Within r²SCAN on HSE06 geometries, a Ta interstitial defect in 4H-silicon carbide (4H polytype, charge 0, spin 1/2, about C3v symmetry, nucleus: C with 4 Si at 1.79 to 2.00 Å and 1 Ta at 2.20 Å, 2.2 Å from the atom with the most spin, mean of 3 alike) (remark: in a test radical the isotropic part was over 25% off the all-electron value) is found to have an isotropic ¹³C hyperfine coupling constant of 9.10 MHz and a b(¹³C) (where A∥ = a + 2b) of 4.45 MHz.
A substitutional Cl atom in diamond (carbon) (charge -1, spin 1, about C2v symmetry, nucleus: C with 3 C at 1.48 to 1.49 Å and 1 Cl at 2.08 Å, with the most spin, mean of 2 alike) was studied in HSE06, where its isotropic ¹³C hyperfine coupling constant equals 90.3 MHz, its b(¹³C) (where A∥ = a + 2b) equals 32.9 MHz, its net unpaired spin inside the atomic Voronoi polyhedron equals 0.544 electrons, its spin-up minus spin-down s occupation in the atom's PAW sphere equals 0.036 electrons and its p contribution to the site's PAW-sphere spin magnetisation equals 0.354 electrons.